First-principles data

Zn2Ga3AlIn2 (space group Immm) | r²SCAN+SOC | calculated band gap: 0.00 eV
Ga4Al3P3As4 (space group Imm2) | HSE12 | calculated band gap: 2.24 eV
NaMg2InSe4 (space group Ama2) | r²SCANh | calculated band gap: 2.10 eV
Ba6MgPbO2 (space group Fm-3m), +1% biaxial strain in the (001) plane | AM05 | calculated band gap: 0.00 eV
GaVO4 (space group Cmcm), +1.5% strain along the [100] axis, no transverse cell relaxation | DFT (LDA) | calculated band gap: 3.01 eV
Li2Ni2TeO6 (space group C2/m) | hybrid DFT (HSE06) (remark: not the ground state) | calculated band gap: 3.67 eV
Ca2LaInS4 (space group Imma), Imma site ordering, fraction of unlike pairs = 46% | hybrid DFT (HSE06) | calculated band gap: 0.58 eV
orthorhombic FeS2, +2.4% [010] uniaxial strain | DFT (PBEsol) | calculated band gap: 0.87 eV
HgSn3TeSe3 (space group Amm2) | hybrid DFT (HSE06) | calculated band gap: 0.00 eV
KSc2NbO6 (space group C2/m) | hybrid DFT (HSE06) | calculated band gap: 4.90 eV
In6Ag2Ga (space group P-3m1) | SOGGA | calculated band gap: 0.00 eV
NbPdSi (space group Pnma), -2.4% isotropic strain within the (010) plane | hybrid DFT (HSE06) | calculated band gap: 0.00 eV